Formula	Symmetry	Functional	Lowest optical phonon at the zone centre (negative if imaginary) [cm⁻¹]
K2InGaSb2	Cm	PET-MAD-S 1.6 (machine-learned potential)	64.40
trigonal Nb₂C	No. 164	AM05	159.0